Calculated properties

When Co5Fe (P-3m1) is calculated with HSE06, the net moment is 2.2 μB/atom.
We ran r2SCAN on HfZr2Fe9 (R-3m) and found that its net moment is 1.5 μB/atom.
We ran PBEsol on NiCo4Fe (P3m1) and found that its net moment is 1.5 μB/atom.
We ran HSEsol on MnHf3Sc3Te2 (P-62m) and found that its net moment is 0.3 μB/atom.
When InAu2Pr (Fm-3m) is calculated with MS0, the net moment is 0.6 μB/atom.
When the (11-20) surface plane of AlAgCo2 (P-6m2) (8.0 Å thick layer) is calculated with PBEsol, the net moment is 0.5 μB/atom.
We ran HSE06 on the (11-20) surface of CoPd (P-6m2) (6.6 Å film) and found that its net moment is 1.2 μB/atom.
When the (001) surface plane of Ni7Co4Fe (P-1) (12.0 Å thick layer) is calculated with LDA, the net moment is 1.1 μB/atom.
When a (110) thin film of CuTiHf (approx. thickness 11 Å, Pd instead of the outermost Cu) is calculated with PBEsol, the net moment is 0.1 μB/atom.
When CuNaF3 (Pnma) is calculated with r2SCAN+D3(BJ), the net moment is 0.2 μB/atom.
We ran r2SCAN on MnCuSrTe3 (P21/m) and found that its net moment is 0.7 μB/atom.
We ran r2SCAN on Co4Ru3Ni (P-4m2) and found that its net moment is 1.3 μB/atom.